| Crystal | System | Method | Remark | Th–V pair migration energy along [-101] (Ir sites) [eV] | Th–V pair migration energy along [1-21] (Ir sites) [eV] |
|---|---|---|---|---|---|
| Th diffusion along the coincidence interface of Ir(111) with Al-terminated α-Al2O3(0001) | matched at 3:1 surface cells, rotated by 30°, Al2O3 strained by -1.1% and -1.1% | RPBE | the same calculation in r2SCAN missed its lab check; an idealized interface; the cell's two interfaces act on each other across the thin layer | 2.72 | 2.72 |